DFT results

TaWS$_{4}$ (space group P$\bar{3}$m1)
functional: PBE+D3(BJ)
mass per unit volume: 7.532 g/cm³
mean nearest-neighbor separation: 2.436 Å
lattice constant a: 3.228 Å
unit cell dimension c: 24.09 Å
mean bond length between the Ta site and its 6 nearest neighbours: 2.450 Å